DFT results

According to r²SCAN, BaCaTi2O6 [Pmc21] (remark: without LO-TO splitting) has a maximum zone-center phonon frequency (no LO-TO splitting) of 832 cm^-1.
According to r²SCAN, calcium metaborate [Pbcn] (remark: without LO-TO splitting) has a maximum zone-center phonon frequency (no LO-TO splitting) of 1604 cm^-1.